Computed values

TiCaSrO4 [I4mm, No. 107], (001) biaxial strain, ε = -2%; PBE; volume: 13.0 Å³ per atom
FeAg3Na3O4 [P63mc, No. 186]; PBE+U; energy of formation: -1.06 eV per atom
HfMoS3Te [P3m1], +2% biaxial strain in the (0001) plane; rev-vdW-DF2; strain normal to the (0001) plane: -0.941 %
SnSe2, sheet; LDA (VWN); mean electron mass: 0.31 electron masses
ordered InGa0.5Al0.5Se3 [P-6m2, No. 187]; SevenNet-0 (machine-learned potential); elastic constant C44: 17.93 GPa
AgSb2Au [Cmmm], at 1.5 GPa; LDA; density of states within about 0.2 eV of the Fermi level: 0.385 states/eV per atom; mean Fermi velocity: 12.22 10⁵ m/s
GaSbSe3 [R3m, No. 160], at p = 8 GPa; r2SCAN; theoretical band gap: 0.00 eV
NbTa5N3 [Cm, No. 8], (001) biaxial strain, ε = +1%; PBE; volume: 13.6 Å³ per atom
NbZrPb2O6 [Fm-3m, No. 225]; PBE; density of states within about 0.2 eV of the Fermi level: 0.390 states/eV per atom
CrLaTeO6 [P-31c, No. 163]; r2SCAN; energy of formation: -2.40 eV per atom
ordered In0.5AlGa0.5O3 [R3, No. 146], (0001) biaxial strain, ε = +2%; PBE+D3 (remark: doubtful); hole mass (harmonic mean over directions): 1.826 m_e
Ca2H2ClBr [P4mm, No. 99], (001) biaxial strain, ε = -3%; PET-MAD-S 1.6+D3(BJ) (machine-learned potential); energy relative to the unstrained cell: 7.417 meV/atom; mean in-plane stress, positive in tension: -2.363 GPa
barium manganese arsenide (BaMn2As2) [I4/mmm, No. 139]; PBEsol; volume: 20.9 Å³ per atom
ScY [P-6m2, No. 187]; PET-MAD-S 1.6 (machine-learned potential) (remark: without LO-TO splitting); top optical phonon: 165 cm⁻¹
Nd2CuS4 [I4/mmm]; r2SCAN; largest spin moment on one atom: 2.749 μB
Co2LaSi [R-3m, No. 166]; PET-OMat-S (machine-learned potential); lowest optical phonon at the zone centre (negative if imaginary): 75.89 cm⁻¹
TiNaKO3 [C2/c, No. 15], +3% strain along [010], no Poisson relaxation; PBE; theoretical smallest direct gap: 3.714 eV
ordered In0.625Sc0.375N [Cmm2, No. 35], (010) biaxial strain, ε = +1.5%; CHGNet 0.3.0+D3(BJ) (machine-learned potential); energy relative to the unstrained cell: 2.597 meV/atom; mean in-plane stress, positive in tension: 1.869 GPa
BiPO4 [Cmcm]; SevenNet-0 (machine-learned potential); energy of formation: -2.00 eV per atom [experimental value: BiPO4 (monoclinic, P21/c): formation enthalpy = -1173 kJ/mol]
Zn5S4Te [I-4m2]; LDA; lattice constant a: 3.865 Å; lattice constant c: 27.03 Å; density: 4.793 g/cm³; mean distance to the nearest neighbour: 2.339 Å; shortest distance from Zn to its first shell of neighbours: 2.315 Å; longest distance from Zn to its first shell of neighbours: 2.541 Å
Ge4NH4Br, sheet; PBEsol (remark: doubtful); ionization potential: 4.63 eV
Al5GaP6 [Cm, No. 8], biaxially strained by +3% in the (100) plane, cell otherwise fixed; LDA; mean electron mass: 0.36 electron masses
ordered MgCdPBr0.5Cl0.5 [C2, No. 5]; GLLB-SC; hole mass (harmonic mean over directions): 1.196 m_e
AlBN2 [Pmm2, No. 25]; r²SCAN+rVV10; hole mass (harmonic mean over directions): 1.653 m_e